compound, symmetry, functional, formation enthalpy [eV/atom]
rhombohedral Na2BiTaO6, #146, r2SCAN+rVV10, -2.09